Computed values

RPBE predicts that Si dangling bond back-bonded to one Ge, one O and one Si near the interface of HfO2/SiO2 on Si0.75Ge0.25(001) pseudomorphically strained to Si (0.6 Å into the Si0.75Ge0.25 from interface 1, the upper (001) face of Si0.75Ge0.25 against SiO2, total charge 0, reaction: Si• + HF → Si-F + H) (remark: one path at one site in one model; the released atom ends up bonded, not free; not checked against measurements) has a reverse barrier of 1.54 eV.
r2SCAN+rVV10 on rescaled rev-vdW-DF2 geometries gives Mo replacing one Si atom at a depth of 3.5 Å in Ni-terminated δ-Ni2Si(100) (indexed with b < a < c) (remark: the same calculation in rev-vdW-DF2 missed its lab check on pure metals; the clean slab may be magnetic; metastable, as a structure with a displaced host atom lies lower) a substitution energy (Mo taken from solid Mo, Si returned to solid Si) of 2.93 eV.
PBEsol ΔSCF on r2SCAN+rVV10 geometries predicts that a C atom (in C4F5; bonded to 2 F and C, and to C of the surface) of reacted hexafluorobutadiene (split into C5H3F5 (with CH3 from the slab, with no bond to the surface) and F (on Si)) on CH3-terminated amorphous SiO2 (4.1 Si-CH3 nm⁻²) (surface coverage 0.69 nm⁻²) (remark: its lab check passed, but had no case like this; one small patch, and a learned potential made the glass; other products may be lower) has a core-level C 1s binding energy (from the vacuum level of the adsorbate-free surface, calibrated to one measured line) of 295.56 eV.
rev-vdW-DF2 predicts that CH3C(CH2)OH adsorbed on Ru(10-11) (remark: this method missed its lab check on binding energies) has a harmonic free energy of adsorption at 10 Pa (200 °C) of -0.40 eV, a harmonic free energy of adsorption at 10 Pa (300 °C) of -0.12 eV and a harmonic free energy of adsorption at 10 Pa (400 °C) of 0.16 eV.
PBEsol + Boltzmann transport with a constant mean free path gives Y2Ni2In (P4/mbm) (r2SCAN lattice parameters and atomic positions) (remark: not checked against measurements) a transverse orbital magnetoresistance Δρ/ρ (averaged over three axes, with field times mean free path at 100 T nm) of 3.0 %, a transverse orbital magnetoresistance Δρ/ρ (averaged over three axes, with field times mean free path at 1000 T nm) of 65 %, a longitudinal orbital magnetoresistance Δρ/ρ (averaged over three axes, with field times mean free path at 100 T nm) of 1.1 % and a longitudinal orbital magnetoresistance Δρ/ρ (averaged over three axes, with field times mean free path at 1000 T nm) of 15 %.
r2SCAN meta-GGA gives interstitial H in amorphous InGaZnO4 (cooled at 3 K/ps) (168-atom sample no. 2, Fermi level at the conduction band minimum, against ½H2) (remark: a learned potential made the glass; not checked against measurements) a formation energy at the most stable site (charge +1) of -1.14 eV, a formation energy at the most stable site (charge -1, counting only the hydride at -1) of 1.09 eV and a formation energy at the most stable site (charge -1, as a hydroxyl beside two trapped electrons) of 0.67 eV.
DFT (PBEsol) predicts that a 2-atom Cu cluster on Pt(111) (lowest form found, unreacted with the surface) (remark: the same calculation in r2SCAN+rVV10 missed its lab check) has a binding energy per atom against isolated adatoms (positive if bound) of 0.06 eV, an energy to detach one atom as an isolated adatom of 0.12 eV, an energy per atom relative to the bulk metal of 0.42 eV and a binding energy per atom against free atoms (positive if bound) of 3.66 eV.
r2SCAN meta-GGA gives the Pd atom adsorbed on the mixed Pd–Si termination of Fe2P-type Pd2Si(10-10) (bulk-terminated, minimum-surface-energy termination) (remark: this method missed its lab check on pure metals' adatoms; a lower path may exist; the crystal distorts easily, so it may depend on the cell) a migration barrier (across [001]) of 1.78 eV and an activation energy of diffusion, formation plus migration (across [001], stoichiometric crystal at 300 °C) of 2.06 eV.
RPBE ΔSCF on r2SCAN+rVV10 geometries predicts that a surface Mo atom (bonded to 10 Mo, and to Al of the adsorbate; 0.1 Å below the adsorbate-free surface's top heavy atom) beside intact adsorbed AlMe2(OiPr) on bare Mo(110) surface (surface coverage 0.89 nm⁻²) (remark: its lab check passed, but had no case like this; at best metastable, as a reacted form is lower) has a core-level Mo 3d5/2 binding energy (from the Fermi level, calibrated to one measured line) of 227.44 eV and a core-level Mo 3d5/2 binding-energy shift (relative to the substrate's own line) of -0.46 eV.
DD-PBE0 on HSE06 geometries gives silicon-site phosphorus paired with a nitrogen vacancy in beta-Si3N4 (charge -3, spin 1/2, on the N site with 3 Si at a mean 1.74 Å, about Cs symmetry, nucleus: Si with 4 N at 1.72 to 1.74 Å, 4.52 Å from the atom with the most spin, mean of 2 alike) (remark: its atoms moved far from the named sites) a net spin on the atom (in its Voronoi cell) of 0.005 electrons.
r2SCAN+rVV10 gives atomic O adsorbed on bare TiN(100) (coverage 0.86 per nm²) (remark: a bond of the surface opens) a shortest bond from adsorbate O to surface Ti of 1.64 Å.
r2SCAN+rVV10 gives 3.12 cat.% Y + 3.12 cat.% Sc co-doped tetragonal ZrO2 (P42/nmc) with compensating O vacancies on 1.56% of O sites (fully relaxed, single Zr30YScO63 SQS) a mean Bader charge of Y of 2.26 e, a mean Bader charge of Zr of 2.70 e, a mean Bader charge of Sc of 2.11 e and a mean Bader charge of O of -1.35 e.
HSE06 + transition-state theory with a kT/h prefactor gives oxygen vacancy near the a-HfO2/a-Al2O3 interface (1.9 Å into the amorphous Al2O3 from interface 1, total charge 0, reaction: the O vacancy + H2 → 2 H on its cations) (remark: one path at one site in one model; not checked against measurements) a log10 of the zero-point-corrected forward rate per second (at 125 °C) of 2.3, a log10 of the zero-point-corrected forward rate per second (at 400 °C) of 6.9, a log10 of the zero-point-corrected reverse rate per second (at 125 °C) of -11.7 and a log10 of the zero-point-corrected reverse rate per second (at 400 °C) of -1.4.
ωB97X-D3(BJ) predicts that gaseous CuHCl⁺ (singlet, rearranged, cation of: chlorohydridocopper) has a harmonic wavenumber (mode 1 of 3 in ascending order) of 262 cm-1, a harmonic wavenumber (mode 2 of 3 in ascending order) of 548 cm-1 and a harmonic wavenumber (mode 3 of 3 in ascending order) of 2920 cm-1.
DD-RSH-CAM gives oxygen-site arsenic in cubic SrTiO3 a distance from the As atom to its nearest neighbour, O (charge +5) of 1.84 Å, a displacement of the As atom from the lattice site (charge +5) of 0.69 Å, a distance from the As atom to its nearest neighbour, O (charge +3) of 1.80 Å, a displacement of the As atom from the lattice site (charge +3) of 0.86 Å, a distance from the As atom to its nearest neighbour, O (charge +1) of 1.89 Å and a displacement of the As atom from the lattice site (charge +1) of 0.14 Å.
r2SCAN meta-GGA gives Si on Al's site in Al3Zr (I4/mmm) (the 4d Al site, D023 structure) (remark: not checked against measurements) a formation energy relative to that of Si's most stable site (extreme Al-rich limit, where a native defect costs no energy) of 0.22 eV, a formation energy relative to that of Si's most stable site (extreme Zr-rich limit, where a native defect costs no energy) of 0.22 eV and a formation energy relative to that of Si's most stable site (chemical potentials midway between their two extremes) of 0.22 eV.
RPBE on r2SCAN+rVV10 geometries predicts that one nickel atom on an unsupported 1T-HfS2 monolayer with two sulfur vacancies, one on each side, at the closest possible distance (remark: not checked against measurements) has a barrier to pass through the sheet from where it lands of 1.42 eV.
r2SCAN+rVV10 gives polar orthorhombic (Pca21) ZrO2 with Er on 6.25% of the cation sites and compensating vacancies on 1.56% of the O sites ((001) layer strained biaxially by 0%, random alloy modelled by a single Zr30Er2O63 SQS, no domain walls, long axis as 1 and polarization direction as 3, fluorite taken as the nonpolar reference) (remark: not checked against measurements) an elastic constant C44 of 82 GPa, an elastic constant C55 of 77 GPa and an elastic constant C66 of 112 GPa.
HSE06 ΔSCF on r2SCAN+rVV10 geometries predicts that an N atom (in C6H18N3Sn; bonded to 2 C and Sn, and to Si of the surface; one of 2 alike) of reacted Sn(NMe2)4 (split into C6H18N3Sn (on Si) and C2H6N (on Si)) on bare (100)-oriented silicon surface with asymmetric dimers in a primitive (2×2) pattern (surface coverage 0.85 nm⁻²) (remark: not checked against measurements; other products may be lower) has a core-level N 1s binding-energy shift (relative to N bonded to 2 C and Sn in gaseous Sn(NMe2)4) of 0.91 eV.
PBEsol on rescaled r2SCAN geometries predicts that F trapped at a vacancy of Al in RuAl (Pm-3m) (remark: not checked against measurements; the lone vacancy reconstructs, with one Ru atom moved from its own site to a site of Al) has a log10 of the vacancies per host atom needed to trap half of the F (100 °C) of -43.7, a log10 of the vacancies per host atom needed to trap half of the F (400 °C) of -24.4 and a log10 of the vacancies per host atom needed to trap half of the F (800 °C) of -15.4.
r2SCAN meta-GGA gives LaRuSi (P4/nmm) (r2SCAN lattice parameters and atomic positions) a mean Fermi velocity of 3.90 ×10⁵ m/s.
HSE06 on r2SCAN geometries predicts that Ga_Cd at the (0001) I2 stacking fault in CdS (P6_3mc) (defect charge of +1) (remark: not checked against measurements) has a segregation energy (on the site nearest the fault plane, negative if bound, from the side of the polar fault on which the guest's energy is lower) of 0.040 eV and a segregation energy (on the lowest site near the fault, negative if bound, from the side of the polar fault on which the guest's energy is lower) of 0.002 eV.
HSE06 hybrid DFT gives a tungsten interstitial defect in AlN (remark: a lower state may be missing; the guest may have taken a host atom's site; spin-orbit coupling matters here, and is left out; less sure for a partly filled d or f shell; the host's gap may be too narrow; this method missed its lab check) a transition level above valence band (+4/+3) of 1.07 eV and a transition level below conduction band (+4/+3) of 4.53 eV.
r2SCAN meta-GGA gives P at the coincidence interface of Cu(111) with Si-terminated 3C-SiC(111) (one solute atom per 0.72 nm², matched at 13:9 surface cells, rotated by 13.9°, SiC strained by -1.4% and -1.4%) (remark: not checked against measurements; an idealized interface, with no sites tried inside the SiC; the conductor would break within itself first) a free-surface segregation energy from a substitutional site in bulk Cu (negative if bound) (solute on the Cu fracture surface) of -1.00 eV.